Cd<sub>3</sub>S<sub>2</sub>Se (#71), Se<sub>S</sub><sup>×</sup>, relative to the pure elements, supercell of 30 atoms by r2SCAN meta-GGA -> E<sub>f</sub> 0.20 eV
BaSn<sub>2</sub>Te<sub>3</sub> (#26), Te<sub>i</sub><sup>×</sup>, relative to the pure elements, supercell of 24 atoms by DFT (PBEsol) -> E<sub>f</sub> 0.96 eV
K<sub>2</sub>Cu<sub>3</sub>Ge<sub>5</sub>O<sub>14</sub> (#2), V<sub>O</sub><sup>×</sup> (site 1 of 7), relative to the pure elements, supercell of 48 atoms by DFT (PBEsol) (remark: doubtful) -> E<sub>f</sub> 2.42 eV
NiBiAsO<sub>5</sub> (#2), Ni<sub>As</sub><sup>×</sup>, relative to the pure elements, supercell of 32 atoms by DFT-LDA (remark: doubtful: it includes the strain energy of another functional's geometry) -> E<sub>f</sub> 2.92 eV
Zr<sub>3</sub>W<sub>3</sub>N<sub>4</sub> (#5), V<sub>W</sub><sup>×</sup> (site 1 of 2), relative to the pure elements, supercell of 30 atoms by PET-OMAD-S (machine-learned potential) -> E<sub>f</sub> 1.03 eV
Pb2CdSeTe2 (P3m1), neutral O interstitial, 24-atom cell, from the pure elements by rSCAN (remark: doubtful: it includes the strain energy of another functional's geometry) -> E<sub>f</sub> -0.92 eV
Ba<sub>3</sub>ZrTi<sub>2</sub>O<sub>9</sub> (#164), F<sub>i</sub><sup>×</sup>, relative to the pure elements, supercell of 30 atoms by SevenNet-0+D3(BJ) (machine-learned potential) -> E<sub>f</sub> 0.98 eV
half-Heusler YbPtSb, Sb<sub>Pt</sub><sup>×</sup>, relative to the pure elements, supercell of 24 atoms by r2SCAN meta-GGA (remark: doubtful) -> E<sub>f</sub> 2.23 eV
SrAg<sub>2</sub>Te<sub>2</sub> (#139), Ag<sub>Sr</sub><sup>×</sup>, relative to the pure elements, supercell of 25 atoms by HSE06 hybrid DFT (remark: doubtful: it includes the strain energy of another functional's geometry) -> E<sub>f</sub> 4.47 eV
YRh<sub>2</sub>Zn<sub>3</sub> (#191), V<sub>Rh</sub><sup>×</sup>, relative to the pure elements, supercell of 36 atoms by DFT-LDA (remark: doubtful: it includes the strain energy of another functional's geometry) -> E<sub>f</sub> 1.65 eV
MgAu<sub>5</sub>Al (#123), V<sub>Mg</sub><sup>×</sup>, relative to the pure elements, supercell of 28 atoms by OFR2 (remark: doubtful: it includes the strain energy of another functional's geometry) -> E<sub>f</sub> 2.12 eV
Zr<sub>2</sub>Sn<sub>3</sub>S<sub>5</sub>Se<sub>5</sub> (#156), V<sub>Zr</sub><sup>×</sup> (next to 6 S), relative to the pure elements, supercell of 45 atoms by r2SCAN+D3(BJ) -> E<sub>f</sub> 9.47 eV
Ag<sub>4</sub>CuIn (#123), V<sub>Cu</sub><sup>×</sup>, relative to the pure elements, supercell of 24 atoms by PET-OMAD-S (machine-learned potential) -> E<sub>f</sub> 0.51 eV
InGa6P7 (Imm2), neutral P vacancy (site 1 of 4), 28-atom cell, from the pure elements by BEEF-vdW (remark: doubtful: it includes the strain energy of another functional's geometry) -> E<sub>f</sub> 3.03 eV
Ca<sub>3</sub>Au<sub>4</sub>Zn<sub>7</sub> (#2), V<sub>Au</sub><sup>×</sup> (5-fold site), relative to the pure elements, supercell of 28 atoms by PET-MAD-S 1.6 (machine-learned potential) -> E<sub>f</sub> 1.99 eV
YbCuPbSe<sub>3</sub> (#63), V<sub>Pb</sub><sup>×</sup>, relative to the pure elements, supercell of 36 atoms by HSE06 hybrid DFT (remark: doubtful: it includes the strain energy of another functional's geometry) -> E<sub>f</sub> 2.79 eV
In<sub>2</sub>GaAl<sub>3</sub>P<sub>6</sub> (#5), Al<sub>In</sub><sup>×</sup> (site 1 of 2), relative to the pure elements, supercell of 36 atoms by r2SCAN meta-GGA -> E<sub>f</sub> -0.77 eV
Co<sub>3</sub>Ga<sub>3</sub>Ge (#166), V<sub>Ga</sub><sup>×</sup>, relative to the pure elements, supercell of 28 atoms by r2SCAN meta-GGA -> E<sub>f</sub> 1.51 eV
Mg2Pd4AuBi (R-3m), neutral Au vacancy, 32-atom cell, from the pure elements by PET-OMat-S (machine-learned potential) -> E<sub>f</sub> 1.61 eV
BaPd<sub>2</sub>Al<sub>9</sub> (#191), V<sub>Pd</sub><sup>×</sup>, relative to the pure elements, supercell of 24 atoms by DFT (PBEsol) -> E<sub>f</sub> 1.99 eV
LaRuIn<sub>5</sub> (#123), Ru<sub>i</sub><sup>×</sup>, relative to the pure elements, supercell of 28 atoms by r2SCAN+SOC -> E<sub>f</sub> 1.12 eV
Na<sub>3</sub>MoO<sub>3</sub>F<sub>3</sub> (#146), V<sub>Na</sub><sup>×</sup> (site 2 of 3), relative to the pure elements, supercell of 30 atoms by r2SCAN+D3(BJ)-ATM -> E<sub>f</sub> 6.30 eV
Ge<sub>7</sub>S<sub>2</sub>SeTe<sub>4</sub> (#8), V<sub>S</sub><sup>×</sup> (site 1 of 2), relative to the pure elements, supercell of 42 atoms by HSE06 hybrid DFT (remark: doubtful: it includes the strain energy of another functional's geometry) -> E<sub>f</sub> 1.77 eV
BaSr (#194), N<sub>i</sub><sup>×</sup>, 36-atom host supercell, Ba-rich regime by HSE06 hybrid DFT (remark: doubtful: it includes the strain energy of another functional's geometry) -> E<sub>f</sub> -1.00 eV